Simulation summary

We ran r2SCAN+rVV10 on orthorhombic Ca₃GaP (Pnma, No. 62) and found that its ρ × λ (worst axis) is 553 ×10⁻¹⁶ Ω m². When tetragonal Sc₂Au₂Ga (P4/mbm, No. 127) is calculated with DFT (r2SCAN), the ρ × λ (worst axis) is 24.7 ×10⁻¹⁶ Ω m². We ran DFT (r2SCAN) on orthorhombic La₂Cu₂Si (Cmmm, No. 65) and found that its ρ × λ (worst axis) is 21.6 ×10⁻¹⁶ Ω m². We ran DFT (r2SCAN) on hexagonal V₂GeN (P6₃/mmc, No. 194) and found that its ρ × λ (worst axis) is 30.2 ×10⁻¹⁶ Ω m². When tetragonal TiTa₂Ru₃ (P4/mmm, No. 123) is calculated with DFT (r2SCAN), the ρ × λ (worst axis) is 10.2 ×10⁻¹⁶ Ω m². When Ni5ZnGa2 (I4/mmm) is calculated with DFT (r2SCAN), the ρ × λ (worst axis) is 17.1 ×10⁻¹⁶ Ω m². When orthorhombic La₂Ag₄Al₅ (Fmmm, No. 69) is calculated with DFT (r2SCAN), the ρ × λ (worst axis) is 39.6 ×10⁻¹⁶ Ω m². When YCu2GaAl (P4/nmm) is calculated with DFT (r2SCAN), the ρ × λ (worst axis) is 12.2 ×10⁻¹⁶ Ω m². When Ca3Rh (P63/m) is calculated with DFT (r2SCAN), the ρ × λ (worst axis) is 38.3 ×10⁻¹⁶ Ω m². When monoclinic Sc₈Cu₂Zn (C2/m, No. 12) is calculated with DFT (r2SCAN), the ρ × λ (worst axis) is 37.5 ×10⁻¹⁶ Ω m² and the spin polarization of the current is -2 %. When orthorhombic Ti₃VRu₄ (Pmmm, No. 47) is calculated with DFT (r2SCAN), the ρ × λ (worst axis) is 34.0 ×10⁻¹⁶ Ω m². We ran DFT (r2SCAN) on Ti2Pd2Sn (R-3m) and found that its ρ × λ (worst axis) is 29.3 ×10⁻¹⁶ Ω m² and its spin polarization of the current is 61 %. We ran DFT (r2SCAN) on Fe6GeSi (P4/mmm) and found that its ρ × λ (worst axis) is 8.85 ×10⁻¹⁶ Ω m² and its spin polarization of the current is 64 %. When tetragonal VW₂Cr (P4/mmm, No. 123) is calculated with DFT (r2SCAN), the ρ × λ (worst axis) is 10.4 ×10⁻¹⁶ Ω m². When ScTa2S6 (C2/m) is calculated with r2SCAN+rVV10, the ρ × λ (worst axis) is 213 ×10⁻¹⁶ Ω m². We ran DFT (r2SCAN) on orthorhombic ScZrCu₆ (Pmm2, No. 25) and found that its ρ × λ (worst axis) is 18.8 ×10⁻¹⁶ Ω m². When monoclinic BaPt₂SnSb (P2₁/m, No. 11) is calculated with DFT (r2SCAN), the ρ × λ (worst axis) is 64.3 ×10⁻¹⁶ Ω m². We ran DFT (r2SCAN) on rhombohedral LiBa₄Tl₃ (R-3m, No. 166) and found that its ρ × λ (worst axis) is 106 ×10⁻¹⁶ Ω m². We ran DFT (r2SCAN) on YSc2SnN (P4/mmm) and found that its ρ × λ (worst axis) is 14.1 ×10⁻¹⁶ Ω m². We ran DFT (r2SCAN) on orthorhombic ZrAgZn₁₀ (Pmmm, No. 47) and found that its ρ × λ (worst axis) is 26.5 ×10⁻¹⁶ Ω m². We ran DFT (r2SCAN) on hexagonal Zr₆PdAl₂ (P-62m, No. 189) and found that its ρ × λ (worst axis) is 22.9 ×10⁻¹⁶ Ω m². When orthorhombic TiIr₆Al₅ (Immm, No. 71) is calculated with DFT (r2SCAN), the ρ × λ (worst axis) is 106 ×10⁻¹⁶ Ω m². When tetragonal Ta₂NiB₂ (P4/mbm, No. 127) is calculated with DFT (r2SCAN), the ρ × λ (worst axis) is 15.7 ×10⁻¹⁶ Ω m². We ran DFT (r2SCAN) on orthorhombic Ni₅RuGa₆ (Cmmm, No. 65) and found that its ρ × λ (worst axis) is 13.9 ×10⁻¹⁶ Ω m².